When a Zn-for-Al substitution (next to 2 Co and 6 Ru) in Ru2CoAl3 in Fmmm (1 out of 12) is calculated with r2SCAN+rVV10+SOC, the substitution energy is 1.69 eV.
When a Mo-for-Hg substitution in stannite Cu2HgGeS4 (1 out of 4) is calculated with r2SCAN, the substitution energy is 0.93 eV.
When an I-for-Cl substitution in PbCO2Cl in C2/m (1 out of 8) is calculated with r2SCAN, the substitution energy is 1.09 eV.
When a Zn-for-Co substitution (6-fold site) in Co2Al5 in P63/mmc (1 out of 8) is calculated with HSE06 (remark: doubtful: it includes the strain energy of another functional's geometry), the substitution energy is 2.57 eV.
When a Hg-for-Bi substitution (site 2 of 2) in CaBi2HfO6 in R3 (1 out of 6) is calculated with PBEsol, the substitution energy is 3.02 eV.
When Ga substituting for Hg in Ag2HgGeSe2Te2 in C2 (1 in 4) is calculated with r2SCAN, the substitution energy is -0.16 eV.
We ran r2SCAN+SOC on a Nb-for-Ta substitution in Zr2TaWC4 in P2/m (1 out of 4) (remark: doubtful: it includes the strain energy of another functional's geometry) and found that its substitution energy is 0.14 eV.
When Hf substituting for Y in Y2AsSb in R-3m (1 in 14) is calculated with optPBE-vdW (remark: doubtful: it includes the strain energy of another functional's geometry), the substitution energy is 1.51 eV.
We ran HSE06 on a Cd-for-Ga substitution in K2LiGaAs2 in Cmce (1 out of 4) (remark: doubtful: it includes the strain energy of another functional's geometry) and found that its substitution energy is 1.18 eV.
When a Te-for-Bi substitution (site 1 of 2) in BiS2 in C2/m (1 out of 12) is calculated with MS-B86bl (remark: doubtful: it includes the strain energy of another functional's geometry), the substitution energy is 1.77 eV.
When a Cl-for-S substitution (site 4 of 6) in Sn2S3Se in P3m1 (1 out of 18) is calculated with r2SCAN+D3(BJ) (remark: doubtful), the substitution energy is -0.10 eV.
When Hf substituting for Ti in TiVRu in I4mm (1 in 9) is calculated with PBEsol, the substitution energy is 0.51 eV.
We ran MACE-MPA-0+D3(BJ) (machine-learned potential) on a Pb-for-Tl substitution in Pd2TlSe3 in P-3m1 (1 out of 6) and found that its substitution energy is -0.11 eV.
We ran r2SCAN on a Zn-for-Al substitution (6-fold site) in Sr2CaAg2Al7 in C2/m (1 out of 21) and found that its substitution energy is 0.20 eV.
When Sn substituting for Co in Mg2CrCo3S8 in R-3m (1 in 6) is calculated with PBEsol (remark: not the ground state; doubtful), the substitution energy is 0.25 eV.
When a Bi-for-Pb substitution (site 1 of 6) in Pb6SSe3Te2 in Pmm2 (1 out of 24) is calculated with r2SCAN+SOC (remark: doubtful: it includes the strain energy of another functional's geometry), the substitution energy is 0.52 eV.
We ran SevenNet-l3i5 (machine-learned potential) on Li substituting for Zn in HfCu4Zn4 in I4/mmm (1 in 12) and found that its substitution energy is -0.05 eV.
We ran LDA on a Bi-for-Hf substitution in CsRbAg2HfSe4 in P2 (1 out of 4) (remark: doubtful: it includes the strain energy of another functional's geometry) and found that its substitution energy is 4.99 eV.
We ran HSE06 on a Ga-for-As substitution (8-fold site) in NbAs2 in C2/m (1 out of 24) (remark: doubtful: it includes the strain energy of another functional's geometry) and found that its substitution energy is 1.81 eV.
We ran r2SCAN on a Re-for-Nb substitution in D022 NbPd3 (1 out of 9) and found that its substitution energy is 2.49 eV.
We ran PBEsol on Fe substituting for Rh in V6RhCu in Pm-3 (1 in 4) and found that its substitution energy is 0.44 eV.
When W substituting for Sc in ScPd5Al4 in P4/mmm (1 in 4) is calculated with MACE-MPA-0 (machine-learned potential), the substitution energy is 2.48 eV.
We ran PET-OMat-S (machine-learned potential) on S substituting for I (4-fold site) in EuI2 in P21/c (1 in 16) and found that its substitution energy is 0.04 eV.
When In substituting for Pt (next to 3 S and 3 Se) in a sheet of VPt3S4Se4 (1 in 9) is calculated with BLYP (remark: doubtful: it includes the strain energy of another functional's geometry), the substitution energy is 0.11 eV.
When Cu substituting for Co in B2 CoAl in Pm-3m (1 in 16) is calculated with optB88-vdW (remark: doubtful: it includes the strain energy of another functional's geometry), the substitution energy is 1.09 eV.
We ran optB88-vdW on a Pt-for-Ni substitution in Sc2Ni2O7 in Fd-3m (1 out of 8) (remark: doubtful: it includes the strain energy of another functional's geometry) and found that its substitution energy is 0.72 eV.
When an In-for-Al substitution in La5Pd2Al in Fmmm (1 out of 4) is calculated with rev-vdW-DF2 (remark: doubtful: it includes the strain energy of another functional's geometry), the substitution energy is -0.39 eV.
We ran PET-OMat-S (machine-learned potential) on a Ni-for-Cr substitution in LiMgPdSn-type CrFeCoGa (1 out of 8) and found that its substitution energy is 0.03 eV.
When a Ta-for-Mg substitution in MgSiO3 ilmenite (1 out of 8) is calculated with PBEsol, the substitution energy is 6.38 eV.
When a Zn-for-Si substitution (site 2 of 3) in La2VPt3Si4 in P-4m2 (1 out of 16) is calculated with HSE06, the substitution energy is 0.73 eV.
We ran r2SCAN on V substituting for Cr in Cr4Fe5 in I4/mmm (1 in 12) (remark: doubtful: the cells may be in different spin or electronic states, so their differences needn't come from the stated change) and found that its substitution energy is -1.28 eV.
When a Zn-for-Al substitution in AuCu2AlS4 in I-42m (1 out of 4) is calculated with AM05 (remark: doubtful: it includes the strain energy of another functional's geometry), the substitution energy is 1.59 eV.